Calculated properties

formula; space group; system; theory; atomic volume [Å^3/atom]
SiW5; P4/nmm, No. 129; -; r2SCAN; 15.3
MnO5RuSr; C2, No. 5; -; r2SCAN; 12.8
Co3Pd12Sc2Ti3; R-3m, No. 166; -; r2SCAN; 14.6
AlMn2Pt; Pmmn, No. 59; -; r2SCAN; 14.4
SbSe3; C2, No. 5; -; r²SCAN+rVV10; 30.5
BaH6RuV; Cc, No. 9; -; r²SCANh; 11.6
Au3BaGaS4; Pnna, No. 52; -; r2SCAN; 26.7
MgB2O4 (magnesium metaborate); C2/c, No. 15; -; r2SCAN; 7.8
Bi2Pd2Sn; Cmcm, No. 63; -; r²SCAN+rVV10; 23.3
Cr2Se6ZnZr; Imma, No. 74; -; r²SCAN+rVV10; 22.2
Cu3O3Sc; P2/c, No. 13; spin-restricted; r2SCAN; 12.4
Ge2MoN4; R3m, No. 160; -; r2SCAN; 11.6
BaSe2S; Cmm2; -; r²SCAN+rVV10; 26.8
Ag2GeHfO5; P21/c, No. 14; -; r2SCAN; 13.2
B2MnNb2; P4/mbm, No. 127; -; PBEsol; 11.0
I6Sr2Zn; P-31m, No. 162; -; r2SCAN; 44.2
As2Au2CaSr; Pmma, No. 51; -; r²SCAN+rVV10; 23.2
InGaSb4; Pm; -; r²SCAN+rVV10; 31.4
AgO5PRu; Pnna, No. 52; -; HSE06+D3; 12.6
Fe4Al3; I4/mmm; -; r2SCAN; 12.7
GaInSe3; R3m, No. 160; -; r²SCAN+rVV10; 25.5
GeVZr; P-62m, No. 189; -; r2SCAN; 17.3
BaCa2Si2Sr; P21/m, No. 11; -; r2SCAN; 31.7
NO4Zr; P-1, No. 2; -; r²SCAN+rVV10; 12.6